Calculations on polar orthorhombic (Pca21) Hf0.5Zr0.5O2 with Tb on 6.25% of the cation sites and compensating vacancies on 1.56% of the O sites (stress-free, one quasi-random Hf15Zr15Tb2O63 cell, uniform polarization reversal through the tetragonal structure) with HSE06 on r²SCAN+rVV10 geometries (remark: 4f levels left out) yield a theoretical band-gap energy (at the transition state) of 5.27 eV.
With PBE0-D3(BJ)//ωB97X-D3(BJ), we obtain for the gas-phase proton-transfer reaction Ta(NH₂)₃I₂ + NH₃ → Ta(NH₂)₄I + HI (remark: the same calculation in ωB97M-V missed its lab check on activation energies; the saddle lies below the separated products) a 298 K activation enthalpy for the singlet channel measured from the separated-reactant asymptote of 21.2 kJ/mol.